First-principles data

Ag2La3Zn (space group P4/mmm), (101) face, 10.6 Å slab by r2SCAN+SOC => work function 3.0 eV
InPd3Sn (space group C2/m), (100) face, 14.6 Å slab by HSE06 => work function 4.3 eV